According to HSE06, CrWN2 (11-20) [#160] (8.5 Å thick film) (remark: not the ground state) has a net magnetic moment of 0.8 μB/atom.
According to PBEsol, FeNi2 (10-10) [#189] (5.9 Å thick film) has a density of states within about 0.2 eV of the Fermi level of 1.059 states/eV per atom, a spin polarisation near the Fermi level of -66.43 % and a largest spin moment on one atom of 2.835 μB.